At the HSE06 ΔSCF on r²SCAN geometries level, a nitrogen–aluminum defect pair (N(B)–Al(B)) in hexagonal boron nitride (at the measured lattice, charge +2, atom: B with 3 N at 1.41 to 1.51 Å, 2.5 Å from the defect) (remark: such values missed their lab check, which had only other elements) shows a ΔBE(B 1s) vs. defect-free bulk of 2.58 eV.